DFT results

Task: estimate the DD-PBE0 on HSE06 geometries result for interstitial H in cubic yttria (charge 0, spin 1/2, about C3 symmetry, nucleus: Y with 6 O at 2.26 to 2.33 Å and 1 H at 2.44 Å, 2.44 Å from the atom with the most spin, mean of 4 alike) (remark: this charge is never the stable one; the isotropic part lacks core polarization).
Answer: ⁸⁹Y isotropic hyperfine coupling constant 7.98 MHz and axial component b of the ⁸⁹Y hyperfine tensor (where A∥ = a + 2b) -0.32 MHz